First-principles data

1. ScGeBiTe₄, two-dimensional (2D) nanosheet, +3% equibiaxial in-plane strain: MACE-MPA-0 (machine-learned potential) energy relative to the unstrained cell 10.48 meV/atom, mean in-plane stress, positive in tension 2.368 N/m